Computed values

* Zr2Nb4Al4C9 [R-3m], no spin: r²SCAN formation enthalpy -0.54 eV/atom
* claudetite (As2O3) [P21/c]: r2SCAN+D4 formation enthalpy -1.29 eV/atom [expt.: formation enthalpy = -654.8 kJ/mol (claudetite (monoclinic))]
* NaCuNb2S4 [P-6m2]: r²SCAN formation enthalpy -1.18 eV/atom
* Lu3TaO7 [C2221]: r²SCAN formation enthalpy -3.66 eV/atom
* MnV2O6 [C2]: r²SCAN formation enthalpy -2.39 eV/atom [expt.: MnV2O6 (C2/m): formation enthalpy = -477.9 kcal/mol (298 K, calorimetry)]
* La2Ni6Zn11 [R-3m]: r²SCAN formation enthalpy -0.23 eV/atom
* NbMn2H7 [Cc]: r²SCAN formation enthalpy 0.00 eV/atom
* Ba4PbBi2 [I-42d]: r²SCAN formation enthalpy -0.98 eV/atom
* NaHfPS [R3m]: HSE formation enthalpy -1.32 eV/atom
* La4Co2O9 [P2]: r2SCAN+U formation enthalpy -2.88 eV/atom
* Li2Sr [Fd-3m]: r²SCAN formation enthalpy 0.00 eV/atom
* KVMoCl6 [P1]: r2SCAN+U+rVV10 formation enthalpy -1.60 eV/atom
* MgHgBr4 [R-3m]: HSE06+D3 formation enthalpy -1.08 eV/atom
* Rb2Pb2Se3 [C2/c]: r2SCAN+rVV10 formation enthalpy -0.92 eV/atom
* Sc2Ni2CuSi5 [Ibam]: r²SCAN formation enthalpy -0.61 eV/atom
* ReIr3 [Pm-3m]: r²SCAN formation enthalpy -0.10 eV/atom
* Pa3Ge7Si2 [Amm2]: r²SCAN formation enthalpy -0.30 eV/atom
* MnTcI2Br4 [P1]: r2SCAN+U formation enthalpy -0.73 eV/atom
* Sc2W3C5 [P63/mmc]: GGA-PBE formation enthalpy -0.34 eV/atom
* ZrI2Br [Amm2]: HSEsol formation enthalpy -1.28 eV/atom
* Cd3MnTe4 [Pmm2]: r2SCAN+rVV10 formation enthalpy -0.52 eV/atom
* RbMnSb [P4/nmm]: GGA-PBE formation enthalpy -0.20 eV/atom
* Cs2PtI2Cl4 [I4/mmm]: GGA-PBE formation enthalpy -1.15 eV/atom
* CsNa2H2F [Immm]: HSE formation enthalpy -1.05 eV/atom
* Mn3Fe3Si2 [I213]: GGA-PBE formation enthalpy -0.24 eV/atom
* FeAl2O4 [Fd-3m]: r²SCAN formation enthalpy -2.72 eV/atom [expt.: formation enthalpy = -470 kcal/mol (298 K)]
* Sc2Fe2C3 [C2/m]: r²SCAN formation enthalpy -0.29 eV/atom
* Li2Mg3GeSi [R3m]: HSE formation enthalpy -0.29 eV/atom
* ScBC [Cmcm]: r²SCAN formation enthalpy -0.62 eV/atom
* BaNi2(AsO4)2 [R-3]: r2SCAN+U formation enthalpy -1.84 eV/atom
* Cs2HfTe3 [C2/c]: GGA-PBE formation enthalpy -1.04 eV/atom
* cubic CsFeO2: r2SCAN+rVV10 formation enthalpy -1.81 eV/atom